CoSi (P63/mmc) by GFN1-xTB (tight binding) -> relative energy vs. the P213 polymorph -4.09 meV per atom